DFT results

## La2Pt3NiIn2 in P3m1, trigonal, (11-20) face, 4.6 Å thick
optB88-vdW results
remark: doubtful: it includes the strain energy of another functional's geometry
surface energy: 1.17 J/m2

## MgZn3SSe3 in P3m1, trigonal, (11-20) face, 4.0 Å thick
PET-MAD-S 1.6 (machine-learned potential) results
surface energy: 0.37 J/m2

## Ca3Pd2 in P4/mbm, tetragonal, (101) face, 14.5 Å thick
HISS results
remark: doubtful: it includes the strain energy of another functional's geometry
surface energy: 0.82 J/m2

## cerium disilicide in I41/amd, tetragonal, (110) face, 5.7 Å thick
BEEF-vdW results
remark: doubtful: it includes the strain energy of another functional's geometry
surface energy: 1.08 J/m2

## silver aluminum sulfide in Pna21, orthorhombic, (100) face, 16.4 Å thick
r2SCAN meta-GGA results
surface energy: 0.54 J/m2

## In2SnTeO8 in Cmmm, (100) surface, 10.0 Å film
r2SCAN meta-GGA results
surface energy: 2.24 J/m2

## Cd3S2Se in P63mc, hexagonal, (10-10) face, 10.9 Å thick
r2SCAN meta-GGA results
surface energy: 0.37 J/m2

## CrZrTaC3 in Imm2, orthorhombic, (010) face, 6.7 Å thick
MACE-MPA-0 (machine-learned potential) results
surface energy: 1.76 J/m2

## AgCu3Al2 in P3m1, trigonal, (11-20) face, 6.9 Å thick
HSE06 hybrid DFT results
remark: doubtful: it includes the strain energy of another functional's geometry
surface energy: 1.07 J/m2

## Mg2PtSn in P63/mmc, hexagonal, (0001) face, 8.4 Å thick
PET-MAD-S 1.6 (machine-learned potential) results
surface energy: 1.08 J/m2

## SrCu2SiS4 in I-42m, tetragonal, (100) face, 15.3 Å thick
r2SCAN+SOC results
remark: doubtful: it includes the strain energy of another functional's geometry
surface energy: 0.45 J/m2

## ε-Cu3Sn in Pmmn, orthorhombic, (001) face, 4.8 Å thick
vdW-DF2 results
remark: doubtful: it includes the strain energy of another functional's geometry
surface energy: 0.24 J/m2

## Ag3Cu7 in P4/mmm, (101) surface, 8.4 Å film
vdW-DF2 results
remark: doubtful: it includes the strain energy of another functional's geometry
surface energy: 0.76 J/m2

## IrPt3Sb8 in R-3, rhombohedral, (0001) face, 11.2 Å thick
HSE06 hybrid DFT results
remark: doubtful: it includes the strain energy of another functional's geometry
surface energy: 1.16 J/m2

## Y2NiIn in P4/mmm, (110) surface, 12.0 Å film
DFT-LDA results
remark: doubtful: it includes the strain energy of another functional's geometry
surface energy: 1.15 J/m2

## BaMgZn2Ga2 in P-3m1, trigonal, (11-20) face, 6.6 Å thick
SevenNet-0 (machine-learned potential) results
surface energy: 0.54 J/m2